compound & space group & system & method & result & measured \\
\hline
NiPRu & F-43m & - & r2SCAN & V/N 12.7 Å^3/atom & - \\
Cs$_2$H$_4$Pt & P4$_2$/mnm & - & r2SCAN & mass per unit volume 4.58 g/cm³; formation energy with respect to competing phases -37 meV/atom; atomization energy per atom 2.83 eV atom⁻¹ & - \\
FeI$_4$Rb$_2$ & P-1 & double counting: following, kelvin: 600 & PBEsol+DMFT at 600 K & relative spectral weight of the magnetic ions at the poorer edge of that gap 79 % & - \\
Au$_3$Cu$_2$K & P6/mmm & - & r2SCAN & mass per unit volume 11.00 g/cm³; formation energy with respect to competing phases 45 meV/atom; atomization energy per atom 3.30 eV atom⁻¹; total DOS at the Fermi energy 0.26 per eV per atom & - \\
C15 ZrFe2 & Fd-3m & - & r2SCAN & mass per unit volume 7.53 g/cm³; formation energy with respect to competing phases -86 meV/atom; atomization energy per atom 5.21 eV atom⁻¹; total DOS at the Fermi energy 0.60 per eV per atom & density 7614 kg/m³ (C15 Laves, polycrystal, X-ray density) \\
sulvanite-type Cu$_3$TaTe$_4$ & - & - & DD-r2SCANH with spin-orbit coupling & offset of the lowest direct gap above the band gap computed with DD-r²SCANH 0.63 eV & - \\
Ag$_2$F$_6$Na & P1 & - & r2SCAN & V/N 15.4 Å^3/atom & - \\
BrFeI$_4$In & P1 & - & r2SCAN+U+rVV10 & mass per unit volume 4.48 g/cm³; formation energy with respect to competing phases 98 meV/atom & - \\